Task: estimate the G0W0 with the Bethe-Salpeter equation (from r2SCAN) result for Be1 Li1 O4 P1 (I-4).
Answer: lowest direct exciton energy (G0W0+BSE) 9.59 eV and calculated exciton binding energy E_b accounted for in the optical band gap 1.30 eV

Q: What does G0W0 with the Bethe-Salpeter equation (from r2SCAN) give for 2H-BaNiO3 (P63/mmc)?
A: The lowest direct exciton energy (G0W0+BSE) is 1.73 eV and the E_b (lowest singlet exciton, G0W0 QP levels) is 1.24 eV.

Task: estimate the G0W0 with the Bethe-Salpeter equation (from r2SCAN) result for Ga2B3P5O20 (C2).
Answer: lowest direct exciton energy (G0W0+BSE) 8.33 eV and calculated exciton binding energy E_b accounted for in the optical band gap 1.28 eV

Task: estimate the G0W0 with the Bethe-Salpeter equation (from r2SCAN) result for H4 Mg1 P2 (I-4m2).
Answer: lowest direct exciton energy (G0W0+BSE) 4.34 eV and calculated exciton binding energy E_b accounted for in the optical band gap 1.43 eV

Task: estimate the G0W0 with the Wannier-Mott model (from r2SCAN) result for Cl7 Cs1 Na2 Pb2 (P4/mmm).
Answer: lowest direct exciton energy (G0W0+BSE) 3.82 eV

Q: What does G0W0 with the Wannier-Mott model (from r2SCAN) give for Ca2 N5 P1 W1 (Pmc21)?
A: The lowest direct exciton energy (G0W0+BSE) is 1.67 eV.

Q: What does G0W0 with the Wannier-Mott model (from r2SCAN) give for Mg3 N1 P1 (Pm-3m)?
A: The lowest direct exciton energy (G0W0+BSE) is 2.82 eV.

Task: estimate the G0W0 with the Bethe-Salpeter equation (from r2SCAN) result for LiBa2B5O10 (P21/m).
Answer: lowest direct exciton energy (G0W0+BSE) 6.87 eV and calculated exciton binding energy E_b accounted for in the optical band gap 1.33 eV

Q: What does G0W0 with the Bethe-Salpeter equation (from r2SCAN) give for C2 Li2 O4 (C2/m)?
A: The lowest direct exciton energy (G0W0+BSE) is 4.00 eV and the calculated exciton binding energy E_b accounted for in the optical band gap is 2.99 eV.

Task: estimate the G0W0 with the Bethe-Salpeter equation (from r2SCAN) result for CdInCl3 (Pnma).
Answer: lowest direct exciton energy (G0W0+BSE) 3.84 eV and calculated exciton binding energy E_b accounted for in the optical band gap 0.36 eV

Task: estimate the G0W0 with the Bethe-Salpeter equation (from r2SCAN) result for Cl7 Cs3 Sr2 (I4/mmm).
Answer: lowest direct exciton energy (G0W0+BSE) 7.01 eV and calculated exciton binding energy E_b accounted for in the optical band gap 1.25 eV